Simulation summary

- NaCu₂ [Fd3̄m, #227]: HSE06 bulk modulus K 54 GPa
- rock-salt AgBr [Fm-3m]: LDA bulk modulus K 64 GPa; vs measured: bulk modulus = 40.6 GPa (rock salt, single crystal, from stiffness constants)